First-principles data

* ZnInGaO4 (R3m), As on O's site, ordered model, (1 Ga + 3 Zn)-coordinated O site, neutral, 1 unpaired electron, 1e20 defects/cm³: r2SCAN + T-matrix and Boltzmann transport (remark: this method missed its lab check; leaves out scattering by the defect's spin or reorientation; the real, disordered material conducts heat much less well) avg. phonon-defect scattering rate (ΔIFC only, f = 0.5 THz) 0.22 ns⁻¹, avg. phonon-defect scattering rate (ΔIFC only, f = 1 THz) 5.9 ns⁻¹, avg. phonon-defect scattering rate (ΔIFC only, f = 1.5 THz) 86 ns⁻¹, avg. phonon-defect scattering rate (ΔIFC only, f = 2 THz) 160 ns⁻¹, avg. phonon-defect scattering rate (ΔIFC only, f = 3 THz) 89 ns⁻¹, avg. phonon-defect scattering rate (ΔIFC only, f = 4 THz) 75 ns⁻¹